Computed values

formula & symmetry & method & single-crystal elastic constant C46 [GPa] \\
\hline
monoclinic La$_{2}$Pd$_{2}$Al$_{3}$ & C2/m, No. 12 & r²SCAN & -1.8 \\